tantalum hemicarbide [P-3m1], vanadium impurity atoms dissolved, chemical-potential range limited by precipitation of the pure elements or by vacancies forming spontaneously, without other compounds as competing phases; optB86b-vdW on r2SCAN geometries (remark: the same calculation in r2SCAN missed its lab check); equilibrium activation energy Q for diffusion via Ta vacancies in the Ta-rich limit, measured from its lowest-energy site: 8.51 eV; equilibrium activation energy for diffusion by the Ta vacancy mechanism, relative to its most stable site (C-rich limit): 7.52 eV